Q: What does MACE-MPA-0 (machine-learned potential) give for Cd6S2Se3Te (Cm)?
A: The volume is 30 Å³ per atom.